crystal & case & method & remark & result \\
\hline
reaction MoH2(cyclo[CCHCHCHCH])(Cp)* → MoH2(Cp)* + cyclo[CCHCHCHCH]* on Mo(321) & - & harmonic transition-state theory on r²SCAN+rVV10//rev-vdW-DF2 & the same calculation in rev-vdW-DF2 missed its lab check on barriers; an adsorbate's ring lies on the surface, and has nearly left its metal & log10 of the forward rate constant in s⁻¹ (200 °C) 8.3; log10 of the forward rate constant in s⁻¹ (300 °C) 9.1; log10 of the forward rate constant in s⁻¹ (400 °C) 9.7 \\
Rh(acac)2(a) + O(a) = Rh(acac)(a) + CH3C(O)2CHC(CH3)O(a) on Rh(100) & acac: acetylacetonate & harmonic transition-state theory on rev-vdW-DF2 & this method missed its lab check on barriers; the barrier may be too low, as DFT didn't follow the whole path; DFT didn't follow the whole path & log10 of the forward rate constant in s⁻¹ (200 °C, per site at unit coverages) -5.5; log10 of the forward rate constant in s⁻¹ (300 °C, per site at unit coverages) -2.0; log10 of the forward rate constant in s⁻¹ (400 °C, per site at unit coverages) 0.5; log10 of the backward rate constant in s⁻¹ (300 °C, per site at unit coverages) 2.0 \\
dissociation of adsorbed CH3C(CH)CH3 into adsorbed CH3CCH3 and CH on the (110) surface of tetragonal MoSi2, Mo/Si-terminated & - & harmonic transition-state theory on r²SCAN+rVV10//rev-vdW-DF2 & the same calculation in rev-vdW-DF2 missed its lab check on barriers; the barrier may be too low, as DFT didn't follow the whole path & log10 of the forward rate constant in s⁻¹ (200 °C) 7.2; log10 of the forward rate constant in s⁻¹ (300 °C) 8.4; log10 of the forward rate constant in s⁻¹ (400 °C) 9.2; log10 of the backward rate constant in s⁻¹ (300 °C, per site at unit coverages) 1.1 \\
the reaction (CH3)3CNH2* → CH3C(CH2)(CH3)NH2* + H* on Ir(111) precovered with 2.9 PF3 per nm² & 1.03 nm² cell & harmonic transition-state theory on optB88-vdW//rev-vdW-DF2 & the same calculation in rev-vdW-DF2 missed its lab check on clean surfaces' barriers; may be too fast, as any rise to the separated fragments isn't counted & log10 of the forward rate constant in s⁻¹ (200 °C) 3.0; log10 of the forward rate constant in s⁻¹ (300 °C) 4.6; log10 of the forward rate constant in s⁻¹ (400 °C) 5.7 \\
the reaction CH3OH* → CH3O* + H* on Ru(10-15) precovered with 8.9 O per nm² & 1.35 nm² cell & harmonic transition-state theory on RPBE//rev-vdW-DF2 & the layer rearranges into a higher form than its reference, and a lower one may exist; the search may have missed a lower arrangement of the layer & log10 of the forward rate constant in s⁻¹ (200 °C) 0.3; log10 of the forward rate constant in s⁻¹ (300 °C) 2.6; log10 of the forward rate constant in s⁻¹ (400 °C) 4.3; log10 of the backward rate constant in s⁻¹ (300 °C, per site at unit coverages) 5.4 \\
Al(C2H5)3* → Al(C2H5)2* + C2H5* on acac-precovered (1.2 nm⁻²) Al/Ni-terminated NiAl(110) & 1.64 nm² cell, acac: acetylacetonate & harmonic transition-state theory on rev-vdW-DF2 & this method missed its lab check on clean surfaces' barriers; may be too fast, as any rise to the separated fragments isn't counted & log10 of the forward rate constant in s⁻¹ (200 °C) 9.5; log10 of the forward rate constant in s⁻¹ (300 °C) 10.1; log10 of the forward rate constant in s⁻¹ (400 °C) 10.4; log10 of the reaction probability per collision from the gas (300 °C, if the layer doesn't block it) 0.0 \\
reaction H2* → 2 H* on Ni/Si-terminated NiSi(010) (axes b < a < c) & - & harmonic transition-state theory on rev-vdW-DF2 & this method missed its lab check on barriers & log10 of the forward rate constant in s⁻¹ (200 °C) 9.9; log10 of the forward rate constant in s⁻¹ (300 °C) 10.4; log10 of the forward rate constant in s⁻¹ (400 °C) 10.8; log10 of the backward rate constant in s⁻¹ (300 °C, per site at unit coverages) 3.8; log10 of the reaction probability per collision from the gas (300 °C) -3.8 \\